DFT results

AsCHfTi (space group P6_3mc, #186) | PET-MAD-S 1.6 (machine-learned potential) | B0: 159 GPa
KCd2InSe2S2 (space group Fmm2) | PET-OMat-S+D3(BJ) (machine-learned potential) | B0: 29 GPa
Br3Mg3P (space group Pm-3m, #221) | DFT-HSE06 | B0: 51 GPa
Ag2AuPt (space group P4mm, #99) | EAM (force field) | B0: 129 GPa
HfO3Zn (space group R-3, #148) | PBEsol0 | B0: 182 GPa
GaNTi3 (space group P4/mbm, #127) | PET-OMat-S (machine-learned potential) | B0: 156 GPa
TaNb2C2 (space group P4/mbm) | PET-OMat-S (machine-learned potential) | B0: 251 GPa
CdGeIn4O8 (space group R3m) | DFT-PBEsol | B0: 124 GPa
MgNa2SiSe4 (space group I-42m) | DFT-PBEsol | B0: 33 GPa
NbO12Yb6 (space group R-3, #148) | MACE-MPA-0 (machine-learned potential) | B0: 78 GPa
LaRhPoO6 (space group P312) | DFT-PBEsol | B0: 132 GPa
AuNb3 (space group P4/mmm, #123) | DFT-PBEsol | B0: 192 GPa